Simulation summary

HfTiO<sub>4</sub> (space group #109), under biaxial strain of +2.25% in the (001) plane by TPSS -> m<sub>e</sub>* 1.40 mₑ
Ga<sub>6</sub>Al<sub>2</sub>TeSe<sub>7</sub> (space group #156), under biaxial strain of +0.5% in the (10-10) plane by r2SCAN+D3(BJ) (remark: doubtful) -> m<sub>e</sub>* 0.48 mₑ
InGa4Al3N8 (space group Cm), +2% uniaxial strain along [001] by DFT (PBE) -> m<sub>e</sub>* 0.19 mₑ
In<sub>2</sub>SeS (space group #160) by PBE+D3(BJ) -> m<sub>e</sub>* 0.10 mₑ
Sc2InGaS6 (space group Cm), +2% biaxial strain in the (001) plane by DFT-LDA -> m<sub>e</sub>* 0.82 mₑ
La<sub>2</sub>ScLuO<sub>6</sub> (space group #6) by r2SCAN meta-GGA -> m<sub>e</sub>* 0.66 mₑ
Bi3AlO6 (space group R3) by DFT (PBE) -> m<sub>e</sub>* 1.56 mₑ
Sc<sub>2</sub>AlGaO<sub>6</sub> (space group #146), under biaxial strain of +2.4% in the (0001) plane by DFT (PBE) -> m<sub>e</sub>* 0.61 mₑ
Cd<sub>2</sub>SeS (space group #31) by r2SCAN meta-GGA -> m<sub>e</sub>* 0.12 mₑ
CdZnTe<sub>2</sub> (space group #115), under biaxial strain of -2% in the (001) plane by DFT (PBE) -> m<sub>e</sub>* 0.07 mₑ
Ba<sub>2</sub>Sb<sub>2</sub>O<sub>5</sub> (space group #14), (001) biaxial strain, ε<sub>∥</sub> = +2%, ε<sub>⊥</sub> = 0 by r2SCAN meta-GGA -> m<sub>e</sub>* 0.56 mₑ
YScInN<sub>3</sub> (space group #44) by DFT (PBEsol) -> m<sub>e</sub>* 0.38 mₑ